Simulation summary

## α-cristobalite SiO2(101) slab with 4.9 single Si–OH groups per square nanometer of surface, reaction O-SiH2(NEt2)* + H2O2 → O-SiH2(OOH)* + HNEt2 (co-reactant's ligand exchange; following O-H* + SiH2(NEt2)2 → O-SiH2(NEt2)* + HNEt2; the grafted Si is bonded to one O of the surface), 1.63 nm² cell
transition-state theory on HSE06-D3(BJ)//r2SCAN+rVV10 with a CCSD(T) cluster correction results
remark: r2SCAN+rVV10 missed its lab check on barriers; other bonds change too
log10 of the rate constant (s⁻¹) for reaction from the adsorbed state at 300 °C: 8.8
log10 of the rate constant (s⁻¹) for reaction from the adsorbed state at 400 °C: 9.3